When the etch step (*O)3SiF + MeOH(g) → (*O)2SiF(OCH3) + *OH (MeOH breaking the Si-O back bond) on α-cristobalite SiO2(101) with 4.9 single silanols per nm² (1.63 nm² cell) is calculated with transition-state theory on HSE06-D3(BJ)//r2SCAN+rVV10 with a CCSD(T) cluster correction (remark: r2SCAN+rVV10 missed its lab check on barriers; a higher saddle may lie on the way), the log10 reaction rate (s⁻¹ per free site, from gas, 1 Torr, 250 °C) is -8.3, the log10 reaction rate (s⁻¹ per free site, from gas, 1 Torr, 600 °C) is -4.2, the log₁₀ of the surface reaction rate constant k (s⁻¹) from the adsorbed state at 25 °C is -15.6, the log₁₀ of the surface reaction rate constant k (s⁻¹) from the adsorbed state at 250 °C is -3.7 and the log₁₀ of the surface reaction rate constant k (s⁻¹) from the adsorbed state at 600 °C is 2.6.
When the etch step (*Ge)2(*GeH)SiF + HF(g) → (*Ge)(*GeH)SiF2 + *GeH (HF breaking the Si-Ge back bond; Ge in place of three of the site's Si neighbours) on Si(100)-(2×1) slab fully H-capped at the dimers, one H per dimer atom (1.18 nm² cell) is calculated with transition-state theory on ωB97M-V//r2SCAN+rVV10 (remark: r2SCAN+rVV10 missed its lab check on barriers), the log10 of the rate per empty site in s⁻¹ for gas-phase reactant at 1 Torr crossing the barrier at 25 °C is -18.3, the log10 of the rate per empty site in s⁻¹ for gas-phase reactant at 1 Torr crossing the barrier at 250 °C is -9.2, the log10 of the rate per empty site in s⁻¹ for gas-phase reactant at 1 Torr crossing the barrier at 600 °C is -4.2, the log10 k (k in s⁻¹) at 25 °C, starting from the adsorbed state is -14.3, the log10 k (k in s⁻¹) at 250 °C, starting from the adsorbed state is -2.9 and the log10 k (k in s⁻¹) at 600 °C, starting from the adsorbed state is 3.1.
When the reaction BCl3(g) + H* → BCl2* + HCl(g) (exchange with a surface group; the two bonds swap partners) at a surface Ge atom next to Si on Si(001)-(2×1)-H surface (2.36 nm² cell) is calculated with transition-state theory on rev-vdW-DF2//r2SCAN+rVV10 (remark: not checked against measurements), the base-10 logarithm of the per-site rate (s⁻¹, per free site) of barrier crossing from the gas at 1 Torr and 400 °C is -5.7, the base-10 logarithm of the per-site rate (s⁻¹, per free site) of barrier crossing from the gas at 1 Torr and 600 °C is -3.8, the base-10 logarithm of the per-site rate (s⁻¹, per free site) of barrier crossing from the gas at 1 Torr and 800 °C is -2.6, the base-10 logarithm of the per-site rate (s⁻¹, per free site) of barrier crossing from the gas at 1 Torr and 1000 °C is -1.7, the log10 k (s⁻¹) for barrier crossing from the adsorbed state, 400 °C is 3.1 and the log10 k (s⁻¹) for barrier crossing from the adsorbed state, 600 °C is 5.3.